First-principles data

baddeleyite-type hafnium(IV) oxide, substitutional Al on the Hf site (Al_Hf), M_tot = 1 μ_B at q = 0, M_tot = 0 μ_B at q = -1 | DD-r2SCAN (remark: the same atoms are lower as another defect) | (−1/0) defect level above the top of the valence band 1.38 eV | (−1/0) defect level below the bottom of the conduction band 5.20 eV
4H-SiC (P63mc), Pt on Si's site, in its lowest form at each charge | r²SCAN (remark: the spin is unsure; not checked against measurements) | (−1/0) defect level above the top of the valence band 1.44 eV | pressure coefficient of ε(0/-1) − EV 6 meV/GPa | pressure coefficient of the (0/-1) transition level relative to the conduction band, as depth below the CBM -3 meV/GPa